First-principles data

Ag$_{11}$V$_{12}$IF$_{72}$ (No. 10); r2SCAN; formation energy -2.53 eV per atom